Simulation summary

Crystal; Space group; Case; Theory; Remark; Result
Y_i in amorphous Ta₇₅Si₂₅; -; initially placed in the largest voids and relaxed, averaged over sites; r2SCAN; "not checked against measurements; a learned potential made the glass"; solution energy (against bulk Y) 3.08 eV
orthorhombic Ni2 Si1; Pnma; Ag_Si, chemical potentials bounded by the elemental phases or spontaneous vacancy formation, competing compounds not considered; RPBE on r²SCAN geometries; not checked against measurements; "solution energy (Ni-rich, Ag from bulk Ag) 0.74 eV; solution energy (Si-rich, Ag from bulk Ag) 2.29 eV"
La₂Si₂O₇ (amorphous); -; one Ne atom, site of lowest insertion energy in one supercell, nearest atom of the unperturbed glass 2.39 Å from its center, tightest contact Ne–O 2.57 Å; r²SCAN on r²SCAN+rVV10 geometries; "not checked against measurements; a learned potential made the glass"; solution energy (from the free gas, negative if bound) 0.26 eV
Si_i in amorphous W₃₉Si₂₃N₃₈; -; initially placed in the largest voids and relaxed, averaged over sites; r2SCAN; "not checked against measurements; a learned potential made the glass; the glass settled further at some sites"; solution energy (against bulk Si) -0.24 eV
Ta_i in amorphous Si₂N₂O; -; charge q = +3, EF − E_VBM = Eg/2, mean of the per-cell minimum-energy sites; HSE06 on r²SCAN geometries; "not checked against measurements; a learned potential made the glass; the guest binds to a flaw of the glass in some cells"; solution energy (against a free Ta atom) -3.19 eV
Pd; Fm-3m; interstitial Ar, most stable site, Ar takes a site of Pd and pushes that atom out, Ar next to 13 Pd, host Pd displaced off the lattice sites, Ar taken from Ar gas; r2SCAN; "not checked against measurements; run without spin, though r2SCAN would give the crystal moments; the small cell strains the interstitial, raising its energy"; "solution energy (without zero-point energy) 8.36 eV; solution energy (with zero-point energy) 8.39 eV"
hexagonal Si3 Ti5; P6₃/mcm; Heᵢ, most favorable site, He coordination: 3 Ti, reference state: He(g); r²SCAN+rVV10 on rescaled r²SCAN geometries; not checked against measurements; "solution energy (without zero-point energy) 2.24 eV; solution energy (with zero-point energy from r2SCAN) 2.32 eV"
hexagonal N1 Nb1; P-6m2; Ta_Nb; RPBE on r²SCAN geometries; not checked against measurements; solution energy (against bulk Ta and bulk Nb) 0.00 eV
cubic W; Pm-3n; Pᵢ, lowest-energy site, P coordinated by 5 W, P from PH₃ with H₂ released; RPBE on rescaled r²SCAN geometries; not checked against measurements; "solution energy (without zero-point energy) 3.84 eV; solution energy (with zero-point energy from r2SCAN) 3.70 eV"
Si_i in amorphous ZrB₂; -; initially placed in the largest voids and relaxed, averaged over sites; PBEsol on r²SCAN geometries; "not checked against measurements; a learned potential made the glass"; solution energy (against bulk Si) -0.01 eV
cubic Mo3 Si1; Pm-3n; Ru_Si; optB86b-vdW on r²SCAN geometries; not checked against measurements; solution energy (against bulk Ru and bulk Si) 1.72 eV
extra Rh atom in borophosphosilicate glass at a 3:2:14 ratio of B to P to Si; -; charge q = +3, EF − E_VBM = Eg/2, mean of the per-cell minimum-energy sites; PBEsol on r²SCAN geometries; "not checked against measurements; the glass is a bond-switching model"; "solution energy (against bulk Rh) 9.30 eV; solution energy (against a free Rh atom) 2.62 eV"
orthorhombic Ni1 Si1; Pnma; Os_Ni, chemical potentials bounded by the elemental phases or spontaneous vacancy formation, competing compounds not considered; r2SCAN; not checked against measurements; "solution energy (Ni-rich, Os from bulk Os) 0.33 eV; solution energy (Si-rich, Os from bulk Os) -0.61 eV"
Si₃₀B₈O₇₂ glass (a borosilicate with cation ratio B:Si = 4:15); -; one N2 molecule, site of lowest insertion energy in one supercell, nearest atom of the unperturbed glass 3.16 Å from its center, tightest contact N–O 3.08 Å; r²SCAN on r²SCAN+rVV10 geometries; "not checked against measurements; the glass is a bond-switching model"; solution energy (from the free gas, negative if bound) -0.08 eV
an extra Ni atom in amorphous SiO2 of ordinary density, built by bond switching; -; charge 0, mean over cells' lowest sites; PBEsol on r²SCAN geometries; "not checked against measurements; the glass is a bond-switching model"; "solution energy (against bulk Ni) 2.93 eV; solution energy (against a free Ni atom) -2.53 eV"
trigonal C1 Ta2; P-3m1; vanadium-on-tantalum substitution, chemical potentials bounded by the elemental phases or spontaneous vacancy formation, competing compounds not considered; RPBE on r²SCAN geometries; not checked against measurements; "solution energy (Ta-rich, V from bulk V) 0.49 eV; solution energy (C-rich, V from bulk V) -0.51 eV"
an extra Zr atom in hydrogenated amorphous silicon carbonitride (SiCN:H) with 39% H; -; charge +2, Fermi level at mid-gap, mean over cells' lowest sites; r2SCAN; "not checked against measurements; the glass is a bond-switching model"; "solution energy (against bulk Zr) 2.09 eV; solution energy (against a free Zr atom) -3.58 eV"
hexagonal N1 Ta1; P-62m; carbon trapped by the tantalum vacancy, the lowest of the inequivalent Ta sites, C next to 1 N, host N displaced off the lattice sites, including the vacancy's formation, C taken from diamond, removed Ta referred to the pure element; r²SCAN+rVV10 on rescaled r²SCAN geometries; "not checked against measurements; a site further from the vacancy may bind it more"; solution energy (without zero-point energy) 6.06 eV
Ti2CN; I41/amd; Ni on Ti's site, an ordered alloy; RPBE on r²SCAN geometries; not checked against measurements; solution energy (against bulk Ni and bulk Ti) 4.73 eV
cubic Al1 Sc1; Pm-3m; Y_Sc, chemical potentials bounded by the elemental phases or spontaneous vacancy formation, competing compounds not considered; optB86b-vdW on r²SCAN geometries; not checked against measurements; "solution energy (Sc-rich, Y from bulk Y) 0.22 eV; solution energy (Al-rich, Y from bulk Y) -0.73 eV"
Al; Fm-3m; P trapped at a vacancy, P next to 12 Al, including the vacancy's formation, P taken from PH3 with release of H2; r²SCAN+rVV10 on rescaled r²SCAN geometries; not checked against measurements; "solution energy (without zero-point energy) 0.51 eV; solution energy (with zero-point energy from r2SCAN) 0.29 eV"
orthorhombic Si2 Ti1; Cmcm; iodine trapped by the titanium vacancy, I coordinated by 10 Si and 3 Ti, one Si displaced from its own site onto the Ti sublattice, vacancy formation energy included, I supplied by HI with H₂ released, removed Ti referenced to elemental Ti; RPBE on rescaled r²SCAN geometries; not checked against measurements; "solution energy (without zero-point energy) 7.97 eV; solution energy (with zero-point energy from r2SCAN) 8.00 eV"
trigonal N1 V2; P-31m; Taᵢ; optB86b-vdW on r²SCAN geometries; "not checked against measurements; it pushes an atom of V off its site"; solution energy (against bulk Ta) 5.36 eV
Sn_i in amorphous TiB₂; -; initially placed in the largest voids and relaxed, averaged over sites; RPBE on r²SCAN geometries; "not checked against measurements; a learned potential made the glass; an estimate, as the glass settled further at some sites; the glass settled further at some sites"; solution energy (against bulk Sn) 1.50 eV
hexagonal Os; P6₃/mmc; Y_Os; optB86b-vdW on r²SCAN geometries; not checked against measurements; solution energy (against bulk Y) 1.83 eV
orthorhombic Rh1 Si1; Pnma; Fe_Rh; PBEsol on r²SCAN geometries; not checked against measurements; solution energy (against bulk Fe and bulk Rh) 1.17 eV
tetragonal Al1 N2 Ti1; I4₁/amd; helium trapped by the titanium vacancy, He next to 6 N, one Al atom moved from its own site to a site of Ti, including the vacancy's formation, He taken from He gas, removed Ti referred to the pure element; RPBE on rescaled r²SCAN geometries; not checked against measurements; "solution energy (without zero-point energy) 3.47 eV; solution energy (with zero-point energy from r2SCAN) 3.58 eV"
orthorhombic Mo1 N1; Pnma; Ge_N, chemical potentials bounded by the elemental phases or spontaneous vacancy formation, competing compounds not considered; r2SCAN; "not checked against measurements; the perfect host can distort, which makes this less sure"; "solution energy (Mo-rich, Ge from bulk Ge) 4.26 eV; solution energy (N-rich, Ge from bulk Ge) 5.29 eV"
tetragonal Ta; P4₂/mnm; Irᵢ; optB86b-vdW on r²SCAN geometries; not checked against measurements; solution energy (against bulk Ir) 1.61 eV
cubic C1 Zr1; Fm-3m; Cdᵢ; PBEsol on r²SCAN geometries; "not checked against measurements; it pushes an atom of C off its site"; solution energy (against bulk Cd) 7.57 eV
cubic C1 Ta1; Fm-3m; Sb_C, chemical potentials bounded by the elemental phases or spontaneous vacancy formation, competing compounds not considered; PBEsol on r²SCAN geometries; "not checked against measurements; may not be converged with the cell's size"; "solution energy (Ta-rich, Sb from bulk Sb) 7.74 eV; solution energy (C-rich, Sb from bulk Sb) 8.17 eV"
Ru_i in amorphous Y₂Si₂O₇; -; charge q = +3, EF − E_VBM = Eg/2, mean of the per-cell minimum-energy sites; DD-PBE0 on r²SCAN geometries; "not checked against measurements; a learned potential made the glass"; solution energy (against a free Ru atom) -2.75 eV